Simulation summary

Formula	Symmetry	Method	Theoretical band gap by DD-RSH-CAM [eV]
chalcopyrite CuBSe2	I-42d	DD-RSH-CAM	2.62